First-principles data

r2SCAN run on zinc-blende GaAs (F-43m), N on As's site next to interstitial H, charge 0, C3v symmetry, local vibrational mode: the 2nd highest of 4, a bend or wag of H across its bond to N, 2-fold degenerate finished: isotope shift of the harmonic wavenumber (D in place of the defect's H) = -261.0 cm-1, harmonic H/D wavenumber ratio (D in place of the defect's H) = 1.370, isotope shift of the harmonic wavenumber (¹⁵N in place of ¹⁴N at the defect's N) = -1.5 cm-1
r2SCAN run on monoclinic HfO2 (P21/c), Ta on Hf's site next to interstitial H, charge -1, C1 symmetry, local vibrational mode: the 2nd highest of 3 finished: isotope shift of the harmonic wavenumber (D in place of the defect's H) = -355.0 cm-1, harmonic H/D wavenumber ratio (D in place of the defect's H) = 1.376
r2SCAN run on zincblende aluminium arsenide (F-43m), C_As–O_As center, charge 0, Cs symmetry, local vibrational mode: the 11th highest of 12 found about its light atoms, in a phonon gap (remark: its lab check passed, but had no case like this; further local modes may be missing) finished: isotope shift of the harmonic wavenumber (¹⁸O in place of ¹⁶O at the defect's O) = -1.8 cm-1
r2SCAN run on wurtzite AlN (P63mc), Hf on Al's site next to interstitial N, charge 0, Cs symmetry, local vibrational mode: the only one finished: isotope shift of the harmonic wavenumber (¹⁵N in place of ¹⁴N at the defect's N) = -16.8 cm-1, isotope shift of the harmonic wavenumber (¹⁵N in place of ¹⁴N at an N 1.49 Å from the defect's N) = -16.0 cm-1
r2SCAN run on zincblende gallium(III) phosphide (F-43m), Mg_Ga–O_P center, charge -2, Cs symmetry, local vibrational mode: the 4th highest of 4, in a phonon gap (remark: its lab check passed, but had no case like this) finished: isotope shift of the harmonic wavenumber (¹⁸O in place of ¹⁶O at the defect's O) = -0.6 cm-1, isotope shift of the harmonic wavenumber (²⁶Mg in place of ²⁴Mg at the defect's Mg) = -1.8 cm-1
r2SCAN run on 4H-carborundum, N_C–N_i center, 4H polytype, charge +1, Cs symmetry, local vibrational mode: the 4th highest of 5, in a phonon gap (remark: its lab check passed, but had no case like this) finished: isotope shift of the harmonic wavenumber (¹⁵N in place of ¹⁴N at both of the defect's N) = -4.3 cm-1
r2SCAN run on α-gallium(III) nitride, B_Ga–Sc_Ga center, charge 0, Cs symmetry, local vibrational mode: the 6th highest of 6, mainly a stretch of N-B, in a phonon gap (remark: its lab check passed, but had no case like this) finished: isotope shift of the harmonic wavenumber (¹⁰B in place of ¹¹B at the defect's B) = 10.4 cm-1
r2SCAN run on diamond-cubic germanium (Fd-3m), C_Ge–N_Ge center, at the measured lattice, charge 0, C3v symmetry, local vibrational mode: the highest of 3, 2-fold degenerate (remark: the cell may be too small) finished: isotope shift of the harmonic wavenumber (¹³C in place of ¹²C at the defect's C) = -22.7 cm-1